Calculations on nickel metasilicate (NiSiO3) (R-3, #148) with BLYP yield a largest on-site spin moment of 1.558 μ_B. Calculations on Fe4Cu5 (I4/mmm, #139) with r2SCAN yield a transverse sound velocity v_t of the polycrystalline aggregate of 2.355 km/s and a Debye characteristic temperature from elastic data of 347.1 K. Calculations on SrPb2SnO (P4/mmm, #123) (on the lattice of Ba2SrSnO) with PBEsol yield a min. optical phonon freq. at Γ (imag. as negative) of -145.0 cm^-1. Calculations on CuSbS (Pmn21) with HSE06 yield a calculated band gap of 0.00 eV. Calculations on SrLaGe4 (I-4m2, #119) with PET-MAD-S 1.6 (machine-learned potential) (remark: without LO-TO splitting) yield a maximum zone-center phonon frequency (no LO-TO splitting) of 247 cm^-1. Calculations on CdY2Ag (P4/mmm, #123) (+2.4% biaxial strain in the (001) plane) with mBEEF yield a N(E) within ~0.2 eV of E_F of 0.692 states/eV per atom, an avg. Fermi velocity v_F of 4.300 10⁵ m/s and an average in-plane stress (σ_xx + σ_yy)/2 (tensile > 0) of 2.298 GPa. With optB88-vdW, we obtain for AuCuInGaSe4 (I-4, #82) a calculated band gap of 0.00 eV. With HSE06, we obtain for ordered GaP0.2As0.2Sb0.6 (Imm2, #44) (on the lattice of Al5PAsSb3) a calculated min. direct gap of 0.816 eV. Calculations on ScGaAl2N4 (P3m1) (+0.5% uniaxial strain along [0001]) with PBEsol yield an atomic volume of 11.6 Å3/atom. Calculations on Na2AsPS4 (P1, #1) (+2% uniaxial strain along [001], other dimensions held) with LDA yield a calculated band gap of 1.19 eV. With SevenNet-l3i5 (machine-learned potential), we obtain for InBiS2 (C2/m, #12) (at 8 GPa) an atomic volume of 21.7 Å3/atom. Calculations on ordered RbSbS0.5TeSe0.5 (P1, #1) with HSE06 yield an atomic volume of 41.2 Å3/atom.